dangling bond of Si3≡Si• type near the Si(001)/HfSiO4 interface, 0.5 Å into the Si from interface 2, the lower (001) face of Si against HfSiO4, total charge 0, reaction: Si• + H2O → Si-OH + H
functional: hybrid DFT (HSE06)
remark: one path at one site in one model; the released atom ends up bonded, not free; an end point may not be fully relaxed; more than one step, with one saddle converged; the path dips below its start; not checked against measurements
forward reaction barrier: 0.93 eV

•Si≡C3 defect near the Al2O3/4H-SiC(0001) interface, 0.9 Å into the 4H-SiC from interface 1, the Si face, (0001), of 4H-SiC against Al2O3, total charge 0, reaction: Si-H + H′2 → Si-H′ + HH′
functional: r2SCAN+rVV10
remark: one path at one site in one model; the same calculation in HSE06 missed its lab check
forward reaction barrier: 1.82 eV
back-reaction barrier, Eb,rev: 1.81 eV
reaction energy: 0.01 eV

a regular O atom near the interface of Si4O5N2 on Si(001), 0.6 Å into the Si from interface 2, total charge +1, reaction: H in a bond of the channel → H on the interface's O
functional: HISS
remark: one path at one site in one model; an end point may not be fully relaxed; more than one step, with one saddle converged; the reactants have a lower arrangement; not checked against measurements
forward reaction barrier: 1.82 eV

a Si dangling bond (backed by two O and one Si) near the interface of SiO2 on Si(111), 1.4 Å into the amorphous SiO2 from interface 1, total charge 0, reaction: Si• + HF → Si-F + H
functional: HISS
remark: one path at one site in one model; the released atom ends up bonded, not free; not checked against measurements
forward reaction barrier: 0.24 eV

O dangling bond, one Si back-bond, near the interface of SiO2 on Si0.75Ge0.25(110) held at the Si lattice parameter, 5.7 Å into the amorphous SiO2 from interface 1, total charge 0, reaction: O-H + H′2 → O-H′ + HH′
functional: HISS
remark: one path at one site in one model; the same calculation in HSE06 missed its lab check
forward reaction barrier: 3.00 eV
back-reaction barrier, Eb,rev: 3.00 eV
reaction energy: 0.00 eV

regular Ga-O bond near the interface of Al2O3 on GaN(0001), 0.1 Å into the amorphous Al2O3 from interface 1, the Ga face, (0001), of GaN against Al2O3, total charge 0, reaction: among the atoms of Ga-O + HF, a step that breaks Ga-O, Al-F, O-H and Al-F and forms Ga-F, O-H, O-Al and O-Al
functional: hybrid DFT (HSE06)
remark: one path at one site in one model; a more direct path may be much lower; not checked against measurements
forward reaction barrier: 2.02 eV
back-reaction barrier, Eb,rev: 0.77 eV

V_N near the SiO2/Al0.25Ga0.75N interface on the polar faces of Al0.25Ga0.75N, 0.7 Å into the Al0.25Ga0.75N from interface 2, the N face, (000-1), of Al0.25Ga0.75N against SiO2, total charge +1, reaction: among the atoms of the N vacancy + H2, a step that breaks Al-H, Ga-H, Ga-H and Si-H and forms Al-H, Ga-H, Ga-H and Si-H
functional: HISS
remark: one path at one site in one model; a more direct path may be much lower; not checked against measurements
forward reaction barrier: 3.04 eV
back-reaction barrier, Eb,rev: 3.04 eV

threefold-coordinated As atom (two Ga neighbors, one Al neighbor, one dangling bond) near the Al2O3/As-terminated GaAs(001) interface, 1.0 Å into the GaAs from interface 2, the lower As-terminated (001) face of GaAs against Al2O3, total charge 0, reaction: As-H + H2O → As-OH + H2
functional: DFT (r2SCAN)
remark: one path at one site in one model; more than one step, with one saddle converged; not checked against measurements
forward reaction barrier: 2.67 eV
back-reaction barrier, Eb,rev: 2.90 eV

a regular N atom near the interface of Si3N4 on Si(001), 2.0 Å into the amorphous Si3N4 from interface 2, total charge +1, reaction: H in a bond of the channel → H on the interface's N
functional: DFT (r2SCAN)
remark: one path at one site in one model; not checked against measurements
forward reaction barrier: 2.02 eV
back-reaction barrier, Eb,rev: 1.72 eV
reaction energy: 0.29 eV

oxygen vacancy near the a-SiO2/β-Ga2O3(-201) interface, 5.1 Å into the amorphous SiO2 from interface 1, total charge 0, reaction: Si-Si + HF → Si-F + H-Si
functional: HISS
remark: one path at one site in one model; an end point may not be fully relaxed; not checked against measurements
forward reaction barrier: 1.58 eV
back-reaction barrier, Eb,rev: 3.30 eV
reaction energy: -1.72 eV

a regular Ge-O bond near the interface of Al2O3 on Ge(001), 0.1 Å into the amorphous Al2O3 from interface 1, the upper (001) face of Ge against Al2O3, total charge 0, reaction: Ge-O + H2 → Ge-H + H-O
functional: DFT (r2SCAN)
remark: one path at one site in one model; not checked against measurements
forward reaction barrier: 0.75 eV
back-reaction barrier, Eb,rev: 0.57 eV
reaction energy: 0.19 eV

a Si dangling bond (backed by one Ge, one O and one Si) near the interface of HfO2/SiO2 on Si0.5Ge0.5(001) strained to Si, 0.7 Å into the Si0.5Ge0.5 from interface 1, the upper (001) face of Si0.5Ge0.5 against SiO2, total charge 0, reaction: among the atoms of Si• + H2S, a step that breaks Ge-Si, Hf-S and S-H and forms Si-H and Si-S
functional: DFT (r2SCAN)
remark: one path at one site in one model; a more direct path may be much lower; not checked against measurements
forward reaction barrier: 1.90 eV
back-reaction barrier, Eb,rev: 1.85 eV